1. interstitial O near the interface of Hf0.5Zr0.5O2/SiO2 on Si(001), 0.2 Å into the amorphous SiO2 from interface 3, the second interface of SiO2 with Hf0.5Zr0.5O2, bonded to 1 Hf + 2 Si at charge -2: DFT-HSE06 (remark: one site in one model) M_tot (spin) for charge state -2 0.00 Bohr magnetons, nearest-neighbour distance of the O atom (O–Si), q = -2 1.656 Å, intrinsic atomic orbital charge, O atom, q = -2 -0.92 e
2. H interstitial near the a-SiO2/β-Ga2O3(010) interface, 0.0 Å into the β-Ga2O3 from interface 2, bonded to 1 O at charge +1, bonded to 1 Ga at charge -1: DFT-r2SCAN (remark: one site in one model; the H stays a proton, with its electrons on the stack's own atoms; the same calculation in HSE06 missed its lab check) effective correlation energy U (negative for negative-U behavior), charge state 0 -0.10 eV